r²SCAN+rVV10 gives the band of the C-C stretch of CH3 bonded to C (mixed with the N-C stretch of CH2 bonded to C and N; the 3rd highest in wavenumber of 3 such; one mode per cell) at the reacting site after the step Hf(NEtMe)4 → Hf(NEtMe)3* + NEtMe* on bare Ge(100), with buckled dimers (p(2×2)) (1.3 nm² cell) (remark: the product may have lower forms) an average length of the bonds undergoing the stretching vibration of 1.527 Å, a Cartesian spring constant between the bonded atoms along the internuclear axis of 16.9 eV/Å² and a participation of the named motion in the band of 37 %.
r²SCAN on HSE06 geometries predicts that the (Se_{As}–O_{As}) defect complex in ZB GaAs (charge +1, spin 1/2, about Cs symmetry, nucleus: Se with 4 Ga at 2.54 to 2.58 Å, part of the defect, 2.58 Å from the atom with the most spin) (remark: this charge is never the stable one) has an integrated spin magnetization in the atom's Voronoi volume of 0.053 electrons.
r²SCAN+rVV10 gives polar orthorhombic (Pca21) HfO2 with Sc on 6.25% of the cation sites and compensating vacancies on 1.56% of the O sites ((001) layer under equibiaxial strain of +2%, one Hf30Sc2O63 special quasi-random cell, domain-wall-free polarization reversal through the tetragonal phase) (remark: not checked against measurements; the tetragonal structure is no minimum here, so the path may pass by others) a polarisation switching barrier of 57.3 meV per formula unit, a relative energy of the reversed state (initial state = 0, dopants not redistributed) of 6.0 meV per formula unit and a Psp (half the switching charge along c) of 43.4 μC cm⁻².
DFT (r2SCAN) predicts that F trapped at a vacancy of O in RuO2 [P42/mnm] (F next to 3 Ru and 1 O) (remark: run without spin, though r2SCAN would give the crystal moments; rough, from a coarse k-mesh) has a trace of the relaxation volume tensor of 2.3 Å³.